Simulation summary

Mo(CH2CHCH2)Cp(CO) adsorbed on Mo(110) / r²SCAN+rVV10//rev-vdW-DF2 (remark: the same calculation in rev-vdW-DF2 missed its lab check; some starts fell apart, so it may be short-lived) / ΔE_f [Mo(s), CH₄(g), H₂O(g), H₂(g) reference] 7.40 eV